When CaTiO3 (Pnma) is measured, the band gap is 3.4 eV. Calculations on cubic perovskite calcium titanium trioxide with r2SCAN0 yield a computed E_gap of 4.53 eV.